{"formula": "gaseous Zn(MeCp)", "case": "name: (methylcyclopentadienyl)zinc", "xc": "PBE0-D3(BJ)//ωB97X-D3(BJ)", "remark": "not checked against measurements", "first vertical ionization energy [eV]": 7.75, "IP_ad [eV]": 7.41, "vertical electron affinity [eV]": 1.12, "adiabatic electron affinity including structural rearrangement of the anion [eV]": 1.77, "VDE of the rearranged anion [eV]": 2.53}
{"formula": "the reaction Ni(Cp)* + O* → Ni(cyclo[CCHCHCHCH])* + OH* on Ni(111)", "xc": "harmonic transition-state theory on rev-vdW-DF2", "remark": "this method missed its lab check on barriers", "log10 of the site-normalized forward rate constant in s⁻¹ at unit coverages, 200 °C": -1.4, "log10 of the site-normalized forward rate constant in s⁻¹ at unit coverages, 300 °C": 1.0, "log10 of the site-normalized forward rate constant in s⁻¹ at unit coverages, 400 °C": 2.7, "log₁₀(k_−1/s⁻¹), reverse step, per site with θ = 1 for each reacting adsorbate, T = 300 °C": 3.1}
{"formula": "gaseous chlorodimethylindium (InMe2Cl)", "case": "C atom (bonded to 3 H and In; one of 2 alike), isolated molecule", "xc": "r²SCAN on r²SCAN+rVV10 geometries", "atoms-in-molecules (AIM) charge on C in the ground state [e]": -0.35, "Q_Bader of C (final state, incl. core-hole charge) [e]": -1.19}
{"formula": "amorphous Si2N2O with 1.7 NH2, 3.4 OH and 3.4 NH per nm²", "case": "etch step (*NH)2(*O)Si(OH) + HF(g) → (*NH)(*O)SiF(OH) + *NH2 (HF breaking the Si-N back bond, with a neighbouring group of the surface as the proton's relay), at the Si that starts bonded to O at 1.62, O at 1.66, N at 1.70 and N at 1.73 Å, whose 1.70 Å bond breaks, 1.18 nm² cell", "xc": "r²SCAN+rVV10", "remark": "one patch of a glass that a learned potential made; one site of one small amorphous model; the surface is metastable, as it has a lower form", "zero-point vibrational energy (ZPVE) correction to the barrier height from the adsorbed state [eV]": -0.03, "transition-state ZPVE relative to that of the separated reactants [eV]": 0.04, "zero-point vibrational energy (ZPVE) correction to the pre-reaction adsorption energy [eV]": 0.07}
{"formula": "Si(001)-(2×1) surface terminated with hydrogen except at the reaction site", "case": "band of the Ge-Cl stretch of Cl bonded to Ge (one mode per cell) at the reacting site after the step SiH2Cl2(g) → SiH2Cl* + Cl* (at neighbouring atoms of two dimers in one row (bare Ge and bare Ge)), 2.4 nm² cell", "xc": "DFT (PBEsol)", "remark": "the product may have lower forms", "band position (harmonic approximation) [cm^-1]": 375}
{"formula": "gaseous ZnEt2(SMe2)", "case": "name: (dimethyl sulfide)diethylzinc", "xc": "ωB97M-V without VV10//ωB97X-D3(BJ)", "electric dipole moment [D]": 2.97}
{"formula": "gaseous iPr⁺", "case": "singlet, cation of: isopropyl radical", "xc": "ωB97X-D3(BJ)", "Hirshfeld group charge of each CH₃ [e]": 0.32, "net Hirshfeld charge on the CH fragment [e]": 0.35}
{"formula": "CH₃CH₂CHC adsorbate on γ-phase TiAl(110) with Al termination", "xc": "rev-vdW-DF2", "d_min(C–Ti), adsorbate C to surface Ti [Å]": 2.03, "d_min(C–Al), adsorbate C to surface Al [Å]": 2.11, "maximum C–C bond distance in the adsorbate [Å]": 1.53}
{"formula": "Al(C2H5)(acac) adsorbed on Al-terminated RuAl(100)", "case": "acac: acetylacetonate", "xc": "r²SCAN+rVV10//rev-vdW-DF2", "remark": "the same calculation in rev-vdW-DF2 missed its lab check", "formation energy (reference phases: Al(s), CH₄(g), H₂O(g), H₂(g)) [eV]": 3.39}
{"formula": "rutile TiO₂ with 2 Ti replaced by Al and 1 oxygen vacancy in a supercell of 8 formula units", "case": "lowest arrangement found, (110) film clamped to the lattice of MoO2, space group P1", "xc": "HSE06 on r²SCAN+rVV10 geometries", "remark": "not checked against measurements", "calculated bandgap energy [eV]": 4.11}
{"formula": "elemental ruthenium (Ru)", "sg": "P6₃/mmc, No. 194", "case": "in tension along [10-11], other stresses relaxed", "xc": "r2SCAN meta-GGA", "remark": "this method missed its lab check", "theoretical tensile strength, taken at the first true-stress peak [GPa]": 29.4, "theoretical strength as a fraction of the modulus of elasticity E": 0.058}
{"formula": "Cl_O defect in a-In-Zn-O (In/Zn = 1/1)", "case": "mean over sites", "xc": "DD-PBE0", "remark": "a learned potential made the glass; not checked against measurements; the sites that gave a value needn't be typical", "V_O filling energy per ½Cl₂ (charge 0 vacant, +1 occupied, εF at the CBM, negative if energy is released) [eV]": -1.78, "V_O filling energy per ½Cl₂ (charge +2 vacant, +1 occupied, εF at the CBM, negative if energy is released) [eV]": -1.97}
{"formula": "a 5-atom Co cluster on bare RuO2(110)", "case": "lowest form found, unreacted with the surface", "xc": "RPBE", "remark": "the same calculation in r2SCAN+rVV10 missed its lab check; rests on an intact structure that is metastable against reacting with the surface; the slab's magnetism may be an artefact", "E_frag (3 + 2 atoms, fragments adsorbed) [eV]": 1.51}
{"formula": "monoclinic HfO₂(001)/amorphous SiO₂ stack", "case": "O atom (bonded to 4 Hf at 2.12 to 2.63 Å; 2.6 Å from the defect's centre; 2.6 Å into the monoclinic HfO2 from the interface) at an O vacancy (charge -1; spin moment 1 μB; 1.5 Å into the monoclinic HfO2 from the interface) in a stack", "xc": "PBEsol ΔSCF on HSE06 geometries", "remark": "atoms' shifts narrowly missed their lab check; one small model of the interface; the mean of any spin-split line", "O 1s core-level shift (CLS) referenced to the mean binding energy within the m-HfO₂ in the absence of the defect [eV]": -0.06}
{"formula": "dissociation of adsorbed CHCHCHCHCHCH into adsorbed CHCHCHCHCHC and H on Co(0001)", "xc": "harmonic transition-state theory on optB88-vdW//rev-vdW-DF2", "remark": "the same calculation in rev-vdW-DF2 missed its lab check on barriers", "log10 of the forward rate constant in s⁻¹ at 200 °C": 9.1, "log10 of the forward rate constant in s⁻¹ at 300 °C": 9.8, "log10 of the forward rate constant in s⁻¹ at 400 °C": 10.4, "log₁₀(k_−1/s⁻¹), reverse step, per site with θ = 1 for each reacting adsorbate, T = 300 °C": 9.0}
{"formula": "the aqueous cleavage of the Si-Si bond of SiH2(OH)-SiF3 (a cluster model of silicon) by HF", "case": "3 further explicit waters, etchant at 1 mol/L, associative path", "xc": "ωB97M-V/C-PCM//B3LYP-D4", "remark": "this method missed its lab check; the change with temperature is unreliable", "common logarithm of the transition-state theory (TST) rate per bond per second in 1 molar etchant at 80 °C": 5.0}